{"compound": "Br3CaPZn2", "space_group": "No. 6", "method": "r2SCAN", "wavenumber of the lowest-lying optical phonon at the Brillouin zone centre (negative if imaginary) [cm⁻¹]": 37.98, "mean high-frequency relative permittivity": 4.398, "direction-averaged n(0)": 2.097}
{"compound": "Cs2TlCl3", "space_group": "Immm", "system": "+1.5% biaxial strain in the (001) plane", "method": "PET-OMAD-S+D3(BJ) (machine-learned potential)", "wavenumber of the lowest-lying optical phonon at the Brillouin zone centre (negative if imaginary) [cm⁻¹]": -52.43}
{"compound": "Mo2NZr", "space_group": "No. 65", "system": "on the lattice of Hf2ZrN", "method": "MACE-MPA-0 (machine-learned potential)", "wavenumber of the lowest-lying optical phonon at the Brillouin zone centre (negative if imaginary) [cm⁻¹]": -45.02}
{"compound": "MgO2Sr", "space_group": "No. 152", "method": "r2SCAN+D4", "wavenumber of the lowest-lying optical phonon at the Brillouin zone centre (negative if imaginary) [cm⁻¹]": 63.63, "mean high-frequency relative permittivity": 3.129, "direction-averaged n(0)": 1.769, "refractive index difference ne − no": 0.009}
{"compound": "AlSc3Si2", "space_group": "No. 71", "system": "+2.25% shear strain between [100] and [010]", "method": "r2SCAN", "wavenumber of the lowest-lying optical phonon at the Brillouin zone centre (negative if imaginary) [cm⁻¹]": 153.3}
{"compound": "CGeSi6Sn4", "space_group": "No. 5", "system": "-1.2% biaxial strain in the (001) plane", "method": "r2SCAN", "wavenumber of the lowest-lying optical phonon at the Brillouin zone centre (negative if imaginary) [cm⁻¹]": 70.48}
{"compound": "HgMgS2", "space_group": "No. 166", "method": "r2SCAN", "wavenumber of the lowest-lying optical phonon at the Brillouin zone centre (negative if imaginary) [cm⁻¹]": 83.79, "mean high-frequency relative permittivity": 5.362, "direction-averaged n(0)": 2.316, "refractive index difference ne − no": 0.820}
{"compound": "Kr", "space_group": "No. 194", "system": "at 3 GPa", "method": "r2SCAN+D3(BJ)", "wavenumber of the lowest-lying optical phonon at the Brillouin zone centre (negative if imaginary) [cm⁻¹]": 46.72}